potassium sodium titanium fluoride (KNaTiF$_6$) (Pna2$_1$) by r²SCAN => ΔE$_f$ -3.50 eV per atom
Nb5Ru4B (P2/m) by r²SCAN => volume 14.9 Å3/atom